Calculated properties

Q: What does LAK give for FeCo4 in #139 (+2% uniaxial strain along [100])?
A: The net magnetic moment is 2.0 μB per atom.
As measured, unstrained Fe0.2Co0.8 (alloy) has a saturation moment per atom of 1.95 μB.

Q: What does GGA-PBEsol give for MnFeNi6 in Pmm2?
A: The net magnetic moment is 1.1 μB per atom.